Crystal	Symmetry	System	Functional	Remark	Result
Ge4Se3S	P-1	O on Se's site, an ordered alloy, on the 2i site with 3 Ge neighbours at a mean 2.56 Å, with the pure elements as reservoirs	rev-vdW-DF2 with HSE06 band edges	not checked against measurements	formation energy ΔE_f with the Fermi level at the center of the bandgap -1.35 eV; most stable charge state with the Fermi level at midgap 0.00 e
orthorhombic perovskite lead(II) zirconate	Pbam, no. 55	Bi(Zr), with the pure elements as reservoirs	rev-vdW-DF2 with HSE06 band edges	not checked against measurements	formation energy ΔE_f with the Fermi level at the center of the bandgap 7.32 eV; most stable charge state with the Fermi level at midgap -1 e
rhombohedral yttrium oxide fluoride	-	Se(F), with the pure elements as reservoirs	rev-vdW-DF2 with HSE06 band edges	not checked against measurements	formation energy ΔE_f with the Fermi level at the center of the bandgap 7.67 eV; most stable charge state with the Fermi level at midgap -1 e
zinc-blende aluminum monophosphide	-	Er(Al), with the pure elements as reservoirs	hybrid DFT (HSE06)	the guest's 4f shell is frozen; not checked against measurements	formation energy ΔE_f with the Fermi level at the center of the bandgap 0.07 eV; most stable charge state with the Fermi level at midgap 0.00 e; formation energy E_f of the defect with charge 0 for a Fermi level at the top of the valence band 0.07 eV
zinc-blende cadmium monosulfide	F-43m, no. 216	Au(i), with the pure elements as reservoirs	rev-vdW-DF2 with HSE06 band edges	a lower state may be missing; not checked against measurements	formation energy ΔE_f with the Fermi level at the center of the bandgap 1.14 eV; most stable charge state with the Fermi level at midgap 1 e
silicon carbodiimide nitride (Si2CN4)	Aea2, no. 41	Zr(C), with the pure elements as reservoirs	r2SCAN with HSE06 band edges	not converged with the cell's size; not checked against measurements	formation energy ΔE_f with the Fermi level at the center of the bandgap -0.26 eV; most stable charge state with the Fermi level at midgap 0.00 e
InAl3As4	P-43m	interstitial Ta, an ordered alloy, with the pure elements as reservoirs	r2SCAN with HSE06 band edges	a lower state may be missing; not checked against measurements	formation energy ΔE_f with the Fermi level at the center of the bandgap 3.83 eV; most stable charge state with the Fermi level at midgap 2 e
zircon (ZrSiO4)	-	Al(i), with the pure elements as reservoirs	r2SCAN with HSE06 band edges	a lower state may be missing; an unsure finite-size correction; not checked against measurements	formation energy ΔE_f with the Fermi level at the center of the bandgap -0.15 eV; most stable charge state with the Fermi level at midgap 3 e
ferroelectric lithium metatantalate	-	Ce(Li), with the pure elements as reservoirs	r2SCAN with HSE06 band edges	not checked against measurements	formation energy ΔE_f with the Fermi level at the center of the bandgap -3.94 eV; most stable charge state with the Fermi level at midgap 3 e
ordered Mg0.75Cd0.25Te	P-43m, no. 215	Ag(Mg), an ordered alloy, with the pure elements as reservoirs	r2SCAN+rVV10 with HSE06 band edges	not checked against measurements	formation energy ΔE_f with the Fermi level at the center of the bandgap 2.29 eV; most stable charge state with the Fermi level at midgap -1 e
luzonite Ga3AlAs4	P-43m	Co on Ga's site, an ordered alloy, with the pure elements as reservoirs	rev-vdW-DF2 with HSE06 band edges	not checked against measurements	formation energy ΔE_f with the Fermi level at the center of the bandgap 1.70 eV; most stable charge state with the Fermi level at midgap -1 e
stibnite Sb2S3	Pnma	As on Sb's site, on the 4c site with 5 S neighbours at a mean 2.70 Å, with the pure elements as reservoirs	hybrid DFT (HSE06)	not checked against measurements	formation energy ΔE_f with the Fermi level at the center of the bandgap 0.40 eV; most stable charge state with the Fermi level at midgap 0.00 e; formation energy E_f of the defect with charge 0 for a Fermi level at the top of the valence band 0.40 eV